- Cr6GaAs (R-3, #148): DFT (r2SCAN) (remark: The state that began with all its spins parallel has lost its moments, and lies 110 meV per spin above this order in r2SCAN, which is far less than parallel spins do in the model. So its spins don't follow the model, and none of these values can be relied on) Neel temperature 1360 K